{"formula": "D022 zirconium trialuminide", "xc": "optB88-vdW", "elastic Debye temperature [K]": 550.9}